With DFT-r2SCAN, we obtain for tetragonal Ba2ScPt7As3 (I-4m2, No. 119) a volume per atom of 20 Å³/atom.
With DFT-HSE06, we obtain for rhombohedral NaPaAs2 (R-3m, No. 166) a theoretical Eg of 1.8 eV.
With DFT-r2SCAN, we obtain for Y2GaSe (Cmcm) an unscreened Drude plasma energy of 3.09 eV, a minimum unscreened ħω_p over polarizations of 2.38 eV, a lowest plasmon energy ħω_pl of 15.59 eV, an opaque-surface solar absorptance α_sol of 52 %, a daylight transmittance of a 10 nm film of 42 % and a spectral extent of optical hyperbolicity of 0.00 eV.
With r²SCAN+U shifted to the HSE06 gap, we obtain for monoclinic Na2TiV2O6 (C2/m, No. 12) a n(0) of 2.03, an optical permittivity ε_opt of 4.14, a refractive index at 589 nm of 2.14, a long-wavelength Δn of 0.359, a 589 nm birefringence of 0.499 and a direct absorption onset at α = 1 μm⁻¹ of 2.68 eV.
With r²SCAN+rVV10, we obtain for monoclinic SrPdPtBi2 (P21/m, No. 11) an elastic modulus c44 of 15.7 GPa, an elastic modulus c55 of 14.3 GPa, an elastic modulus c66 of 17.2 GPa, an elastic modulus c15 of 4.3 GPa, an elastic modulus c25 of -3.2 GPa and an elastic modulus c35 of -0.4 GPa.
With r²SCAN+U, we obtain for KFeGaF6 (C2/c) a local magnetic moment on Fe of 3.50 μ_B.
Calculations on tetragonal ZnGa (P4/mmm, No. 123) with DFT-r2SCAN yield a shortest Zn–Ga bond length of 2.81 Å.
With DFT-r2SCAN, we obtain for rhombohedral Ca4PdAgAu2 (R-3m, No. 166) an electronic density of states N(EF) with SO coupling of 0.69 per eV per atom.
With r²SCAN+rVV10, we obtain for monoclinic Sr3Mg2As4 (C2/m, No. 12) an elastic modulus c46 of 4.5 GPa.
Calculations on Li8Hg3 (R-3m) with DFT-r2SCAN yield a shortest Li–Hg bond length of 2.76 Å and a smallest lithium–lithium separation d_min of 2.78 Å.
Calculations on rhombohedral SrHTe (R3m, No. 160) with DFT-HSE06 yield a theoretical Eg of 3.1 eV.
Calculations on hexagonal Zr5BBi3 (P63/mcm, No. 193) with DFT-r2SCAN yield an electronic density of states N(EF) with SO coupling of 0.33 per eV per atom.